Computed values

Task: estimate the DFT (r2SCAN) result for the 12 non-hydroxyl O atoms (those within 4 Å of the defect) at interstitial H (charge +1; as a hydroxyl; nearest metals Ga at 2.4 Å, Zn at 2.5 Å, Zn at 2.5 Å, Zn at 2.7 Å and Zn at 2.7 Å) in amorphous ternary oxide containing gallium and zinc in a mole ratio of 1 to 2 (remark: not checked against measurements; a learned potential made the glass; includes a lasting rearrangement of the glass; without the cell's charged background, about 0.2 eV higher per unit of positive charge).
Answer: mean O 1s binding energy shift in the initial-state approximation, relative to the same atoms without the defect -0.04 eV

Q: What does hybrid DFT (HSE06) give for vanadium (V, which isn't a vacancy) on Ta's site in ferroelectric LiTaO3 (R3c) (remark: the carriers may be the host's own; a charge may not be stable; a further charge may be stable; this method missed its lab check)?
A: The highest stable charge q is 4 e.

Task: estimate the PW6B95-D3(BJ)//ωB97X-D3(BJ) result for the gas-phase abstraction Ni(EtCp)2 + F → Ni(cyclo[C(CHCH3)CHCHCHCH])(EtCp) + HF (remark: the same calculation in ωB97M-V missed its lab check on transition metals' reaction enthalpies).
Answer: enthalpy change of the reaction at 298 K -214.9 kJ/mol

Task: estimate the HSE06 on r²SCAN geometries result for a Ga atom (with a share of the trapped electrons; neighbours O at 1.95, 1.97, 2.09 and 2.24 Å; nearest metal Zn at 2.34 Å; 3.68 Å from the defect) at interstitial H (charge -1; as a hydroxyl; nearest metals Zn at 2.5 Å, Ga at 2.5 Å, Zn at 2.6 Å, Ga at 2.8 Å and Ga at 3.0 Å) in amorphous ternary oxide containing gallium and zinc in a mole ratio of 5 to 1 (remark: such values missed their lab check; a learned potential made the glass; metals trap two of the electrons).
Answer: ⁷¹Ga quadrupolar coupling constant C_Q -30.4 MHz and EFG asymmetry parameter η 0.28